Computed values

crystal; symmetry; method; cell volume per atom [Å3/atom]
SnZnAg₂S₄; No. 121; optB86b-vdW; 22.9